First-principles data

Within LDA, zinc-blende GeC [F-43m] (-2.25% biaxial (110) strain at constant perpendicular cell length) is found to have a hole mass (harmonic mean over directions) of 0.368 m_e, an energy relative to the unstrained cell of 21.69 meV/atom and a mean in-plane stress, positive in tension of -12.95 GPa. Cd3S2Se [Cm] (biaxial ε∥ = -0.75%, (100) plane) was studied in LDA, where its hole mass (harmonic mean over directions) equals 0.218 m_e, its energy relative to the unstrained cell equals 0.634 meV/atom and its mean in-plane stress, positive in tension equals -0.532 GPa. Within LDA, Mo4SSe7 [P3m1] (-1.5% biaxial strain in the (0001) plane, other dimensions held) is found to have a hole mass (harmonic mean over directions) of 1.142 m_e. ordered Sn0.25Ge0.75Se [Pm] (under uniaxial strain of -2% in the [100] direction) was studied in LDA (remark: doubtful: the gap is so narrow that the bands may be inverted), where its hole mass (harmonic mean over directions) equals 0.378 m_e.